an extra K atom in porous organosilicate glass (SiCOH) with two methyl groups to three Si, charge 0, mean over cells' lowest sites / DFT (r2SCAN) (remark: this method missed its lab check; the glass is a bond-switching model; charge or spin leaves the guest in some cells) / shortest interatomic distance from K 2.83 Å
polar orthorhombic (Pca21) ZrO2 with Ca on 3.12% of the cation sites and compensating vacancies on 1.56% of the O sites, (001) film at +1% biaxial strain, one quasi-random Zr31CaO63 cell, uniform polarization reversal through the tetragonal structure / DFT (LDA) (remark: not checked against measurements) / polarization switching barrier 30.9 meV per formula unit / E_reversed − E_initial (dopants fixed in place) 11.6 meV per formula unit / spontaneous polarization Ps (half the switched charge along c) 48.6 μC cm⁻²
diamond cubic Si (space group Fd-3m), Al on Si's site next to interstitial Cu, charge 0, atom: Si with 3 Si at 2.35 to 2.37 Å, 1 Al at 2.47 Å and 1 Cu at 2.66 Å, 2.5 Å from the defect / HSE06 ΔSCF on r²SCAN geometries (remark: such values missed their lab check; one k-point can split like atoms by about 0.3 eV; the frozen core may make Si's shifts 10 to 20% too large) / Si 2p core-level binding energy shift from the defect-free crystal -0.33 eV
Cl substituting for Al at the coincidence interface of Al3Sc(111) with N-terminated WC-type TaN(0001), one solute atom per 0.87 nm², matched at 1:4 surface cells, rotated by 0°, TaN strained by -1.6% and -1.6% / DFT (PBEsol) (remark: the same calculation in r2SCAN missed its lab check; an idealized interface, with no sites tried inside the TaN; the fracture surfaces are metastable; the conductor would break within itself first) / Rice-Wang strengthening energy per solute atom (positive = strengthening, negative = embrittling), solute remaining on the Al3Sc surface -2.06 eV